DFT results

We ran r2SCAN+rVV10 on the point defect V_S^× (next to 3 Mn) in monoclinic Mn2SnS6 (space group C2/m) (27-atom cell, from the pure elements) and found that its formation enthalpy is 1.42 eV.
We ran GGA-PBEsol on the point defect V_Co^× in tetragonal Fe2CoSnN (space group P4/mmm) (30-atom cell, from the pure elements) and found that its formation enthalpy is 0.20 eV.
We ran r2SCAN+D4 on the point defect As_i^× in monoclinic Ba2ZnNAs (space group P2_1/m) (30-atom cell, from the pure elements) (remark: doubtful: it includes the strain energy of another functional's geometry) and found that its formation enthalpy is 1.57 eV.
We ran PET-OMAD-S (machine-learned potential) on the point defect Zn_Sr^× (12-fold site) in monoclinic SrCa3Zn (space group Cm) (30-atom cell, from the pure elements) and found that its formation enthalpy is 0.57 eV.
When the point defect V_Sr^× in tetragonal SrPdRhGe2 (space group P4/nmm) (30-atom cell, from the pure elements) is calculated with HSE06 hybrid DFT (remark: doubtful: it includes the strain energy of another functional's geometry), the formation enthalpy is 3.56 eV.
When the point defect Ti_Cr^× (site 1 of 2) in rhombohedral NiCr2TiO6 (space group R3) (40-atom cell, from the pure elements) is calculated with HSE06 hybrid DFT (remark: doubtful: it includes the strain energy of another functional's geometry), the formation enthalpy is -1.62 eV.
We ran OFR2 on the point defect H_i^× in rhombohedral La2PTe (space group R-3m) (28-atom cell, from the pure elements) (remark: doubtful: it includes the strain energy of another functional's geometry) and found that its formation enthalpy is -0.21 eV.
We ran GGA-PBEsol on the point defect V_Hf^× (next to 3 Se and 3 Te) in a sheet of Hf2PtSe3Te3 (27-atom cell, from the pure elements) and found that its formation enthalpy is 4.91 eV.
When the point defect Ag_Pd^× in orthorhombic Sr5Pd2Ag (space group Fmmm) (32-atom cell, from the pure elements) is calculated with r2SCAN+SOC (remark: doubtful: it includes the strain energy of another functional's geometry), the formation enthalpy is 0.81 eV.
We ran PET-MAD-S 1.6 (machine-learned potential) on a neutral Ba vacancy (9-fold site) in Ba2AlTe4 (space group P21/m) (28-atom cell, from the pure elements) and found that its formation enthalpy is 5.80 eV.
We ran SG4 on a neutral Te vacancy (site 2 of 4) in Mg3Zn5Se4Te4 (space group Pm) (32-atom cell, from the pure elements) (remark: doubtful: it includes the strain energy of another functional's geometry) and found that its formation enthalpy is 3.10 eV.
We ran r2SCAN meta-GGA on the point defect Si_i^× in trigonal RbAgSiF6 (space group P312) (27-atom cell, from the pure elements) and found that its formation enthalpy is 3.55 eV.
When a neutral Al interstitial in AlSbSe4 (space group C2/m) (36-atom cell, from the pure elements) is calculated with optB88-vdW (remark: doubtful: it includes the strain energy of another functional's geometry), the formation enthalpy is -2.73 eV.
When the point defect V_Ga^× (site 2 of 4) in monoclinic In2Ga6P7As (space group Cm) (32-atom cell, from the pure elements) is calculated with vdW-DF3-opt1 (remark: doubtful: it includes the strain energy of another functional's geometry), the formation enthalpy is 3.51 eV.
When the point defect V_O^× in orthorhombic Lu5Si3O (space group Fmmm) (36-atom cell, from the pure elements) is calculated with GGA-PBEsol, the formation enthalpy is 6.10 eV.
We ran MS-B86bl on a neutral Si vacancy (next to 8 Mo, 1 Ta and 1 V) in TaVMo8Si6 (space group C2) (32-atom cell, from the pure elements) (remark: doubtful: it includes the strain energy of another functional's geometry) and found that its formation enthalpy is 3.26 eV.
When the point defect V_In^× (site 1 of 3) in tetragonal Sc2RhIn8 (space group P4/mmm) (33-atom cell, from the pure elements) is calculated with r2SCAN meta-GGA (remark: doubtful: it includes the strain energy of another functional's geometry), the formation enthalpy is 0.50 eV.
We ran PET-OMat-S (machine-learned potential) on the point defect V_Co^× in tetragonal RuIrCo (space group I4mm) (27-atom cell, from the pure elements) and found that its formation enthalpy is 1.98 eV.
When the point defect V_Ba^× in orthorhombic BaTiO3 (30-atom cell, from the pure elements) is calculated with SevenNet-l3i5 (machine-learned potential), the formation enthalpy is 8.53 eV.
We ran mBEEF on the point defect V_K^× in orthorhombic KHg2AlS4 (space group I222) (32-atom cell, from the pure elements) (remark: doubtful: it includes the strain energy of another functional's geometry) and found that its formation enthalpy is 4.46 eV.
We ran HSE06 hybrid DFT on a neutral La vacancy in La2NiPtO6 (space group P21/c) (40-atom cell, from the pure elements) (remark: doubtful: it includes the strain energy of another functional's geometry) and found that its formation enthalpy is 13.16 eV.
When the point defect In_i^× in hexagonal HfZr6In (space group P-6m2) (24-atom cell, from the pure elements) is calculated with PET-OMAD-S (machine-learned potential), the formation enthalpy is 2.43 eV.
When the point defect B_i^× in orthorhombic TiWB2 (space group Pmc2_1) (32-atom cell, from the pure elements) is calculated with PET-MAD-S 1.6 (machine-learned potential), the formation enthalpy is 3.45 eV.
When the point defect V_As^× (site 2 of 5) in trigonal Al6As5Sb (space group P3m1) (48-atom cell, from the pure elements) is calculated with r2SCAN meta-GGA, the formation enthalpy is 4.32 eV.